Simulation summary

Q: What does HSE06 hybrid DFT give for orthorhombic Be3Cl3PS2Si [C222, No. 21]?
A: The calculated least direct gap is 3.97 eV.

Task: estimate the HSE06 hybrid DFT result for monoclinic Ac2FLa6NO10 [Pm, No. 6].
Answer: calculated least direct gap 3.94 eV and calculated band gap with spin-orbit coupling 3.82 eV

Task: estimate the HSE06 hybrid DFT result for trigonal LiY2AgTe4 (lithium yttrium silver telluride) [P3m1, No. 156].
Answer: calculated least direct gap 2.29 eV

Q: What does HSE06 hybrid DFT give for rhombohedral AlCaMg3NO4 [R3m, No. 160]?
A: The calculated least direct gap is 4.51 eV.

Q: What does HSE06 hybrid DFT give for BiRuO5 [P1]?
A: The calculated least direct gap is 1.28 eV and the calculated band gap with spin-orbit coupling is 1.09 eV.

Task: estimate the HSE06 hybrid DFT result for ScSb5O14 [P21].
Answer: calculated least direct gap 2.71 eV

Q: What does HSE06 hybrid DFT give for CaMg3Ni2H8 [P21]?
A: The calculated least direct gap is 2.46 eV.

Q: What does HSE06 hybrid DFT give for monoclinic As2Ca10S7 [C2/m, No. 12]?
A: The calculated least direct gap is 0.86 eV and the calculated band gap with spin-orbit coupling is 0.79 eV.